DFT results

We ran vdW-DF3-opt1 on MgPd2Zn (space group P4/mmm) (remark: doubtful: it includes the strain energy of another functional's geometry) and found that its formation energy is -0.66 eV atom⁻¹. We ran PET-OMat-S (machine-learned potential) on the neutral germanium self-interstitial (Ge$_\text{i}$) in Sn$_{2}$Ge$_{13}$Si (space group Cm) (32-site supercell, all Δμ = 0 relative to the elemental phases) and found that its E$_{form}$ is 2.61 eV. When Li6P2Te7Se (space group Pm) is calculated with PBEsol (remark: doubtful), the directional harmonic mean hole mass ⟨1/m$_{h}$*⟩⁻¹ is 1.264 m0. We ran r2SCAN on a rhodium-for-cobalt substitution (Rh$_\text{Co}$) (site 2 of 2) in CaCo$_{2}$P$_{2}$ (space group P3$_{2}$21) (1-in-12 replacement) and found that its a-axis lattice constant is 6.373 Å, its cell length c is 6.549 Å, its doped-site bond distance d$_{avg}$, averaged over the 4 nearest neighbours is 2.259 Å and its per-atom volume change ΔV/V$_{0}$ is 1.547 %. When Cu2MoBr6 (space group R-3) is calculated with HSE06+D3(BJ) (remark: doubtful: it includes the strain energy of another functional's geometry), the formation energy is -0.69 eV atom⁻¹. We ran PBEsol on a neutral missing barium atom (v$_\text{Ba}$) (site 2 of 2) in Ba$_{3}$ZrTi$_{2}$O$_{9}$ (space group Amm2) (supercell size: 30 atoms) (remark: doubtful: the moment doesn't fit the electron count, so bands are partly filled on this k-mesh) and found that its calculated maximum gap around the Fermi energy is 2.616 eV and its calculated electronic gap between occupied and empty levels is 0.000 eV. We ran HSE06 on Se substituting for I (site 1 of 2) in NaTl2BiI6 (space group R3) (1 in 18) and found that its calculated maximum gap around the Fermi energy is 1.953 eV, its calculated electronic gap between occupied and empty levels is 0.881 eV, its total magnetization of the cell is 1 μ_B and its highest spin magnetic moment among all atomic sites is 0.380 μ_B. We ran HSE06 on the (11-20) surface of IrCo4Ag3 (space group P3m1) (6.7 Å film) (remark: doubtful: it includes the strain energy of another functional's geometry) and found that its surface energy per unit area is 1.36 J/m².